When VMnAl$_{2}$ (P4/mmm, No. 123) is calculated with GGA-PBEsol, the lattice constant a is 2.689 Å, the lattice constant c is 7.384 Å, the density is 4.971 g/cm³ and the mean distance to the nearest neighbour is 2.606 Å. When CrIrGa (P3m1) is calculated with r2SCAN meta-GGA, the lattice constant a is 4.284 Å, the lattice constant c is 5.310 Å, the density is 12.35 g/cm³ and the mean distance to the nearest neighbour is 2.573 Å.